Calculated properties

- ZrBrCl (R3m), sheet, 3 layers: r2SCAN (remark: doubtful) E$_{vac}$ − E$_{VBM}$ 4.18 eV
- (110)-oriented RbKNaSb surface (F$\bar{4}$3m, no. 216), 14.4 Å thick film: HISS E$_{vac}$ − E$_{VBM}$ 2.40 eV
- (11$\bar{2}$0)-oriented ZnGa$_{4}$As$_{4}$S surface (R3m, no. 160), 4.0 Å thick film: r2SCAN+D3(BJ)-ATM E$_{vac}$ − E$_{VBM}$ 5.51 eV
- BaAgI3 (C2/m), (001) surface, 20.3 Å film: r2SCAN+D4 E$_{vac}$ − E$_{VBM}$ 5.48 eV
- (100)-oriented Sr$_{2}$HfS$_{4}$ surface (Pbam, no. 55), 18.2 Å thick film: PBEsol E$_{vac}$ − E$_{VBM}$ 5.05 eV
- (100)-oriented ordered Cd$_{0.5}$Hg$_{0.5}$S surface (Pna2$_{1}$, no. 33), 7.2 Å thick film: TASK E$_{vac}$ − E$_{VBM}$ 5.92 eV
- SnGeO$_{3}$ (P2$_{1}$/c, no. 14), 2D sheet, 2-layer stack: rVV10 E$_{vac}$ − E$_{VBM}$ 6.25 eV
- In5AlAs6 (P31m), (10-10) surface, 19.1 Å film: r2SCAN+D3(BJ) E$_{vac}$ − E$_{VBM}$ 5.12 eV
- AgInS$_{2}$ (AIS) (Pmn2$_{1}$, no. 31), (100) facet, 10.3 Å thick film: r2SCAN+D4 E$_{vac}$ − E$_{VBM}$ 5.75 eV
- Hf3TiS2Se6 (C2/m), sheet, 1 layer: r2SCAN+D3(BJ) E$_{vac}$ − E$_{VBM}$ 5.84 eV
- (110)-oriented Fr$_{2}$NaAsBr$_{6}$ surface (Fm$\bar{3}$m, no. 225), 15.6 Å thick film: PBEsol E$_{vac}$ − E$_{VBM}$ 6.09 eV
- (100)-oriented ordered GaAs$_{0.6}$Sb$_{0.4}$ surface (I$\bar{4}$m2, no. 119), 6.2 Å thick film: HISS E$_{vac}$ − E$_{VBM}$ 5.26 eV